Computed values

The (10-10) surface plane of Mg3Y3PtPd2 (P-62m) (slab thickness = 6.3 Å) was studied in HSE06, where its work function Φ equals 3.10 eV.
Within WC, HfNiGe (P6_3mc) (remark: doubtful: it includes the strain energy of another functional's geometry) is found to have a formation enthalpy of -0.78 eV per atom.
Within MS-B86bl, the Pb_Si defect (site 3 of 5) in ordered TiNbSi1.25Ge0.75 (Pm) (substitution level 1/10) is found to have a density of electronic states g(E) within roughly 0.4 eV on either side of the Fermi level of 0.530 states/eV per atom.
Within HSE03, Cs2VF4 (I4/mmm) (remark: not the ground state) is found to have a calculated E_gap of 2.91 eV.
The (100) surface plane of In4SbSe3 (I4/mmm) (slab thickness = 8.8 Å) was studied in r²SCAN+D3(BJ), where its density of electronic states g(E) within roughly 0.2 eV on either side of the Fermi level equals 0.314 states/eV per atom.
Within PBEsol, the Pb_In defect in InAl2C (P6_3/mmc) (substitution level 1/8) is found to have a density of electronic states g(E) within roughly 0.4 eV on either side of the Fermi level of 0.165 states/eV per atom.
Within vdW-DF-cx, the (001) surface plane of TaW2 (C2/m) (slab thickness = 12.1 Å) is found to have a work function Φ of 3.38 eV.
Within HISS, Co4RhNiAl6 (Imm2) is found to have a total magnetic moment per atom of 0.39 Bohr magnetons per atom.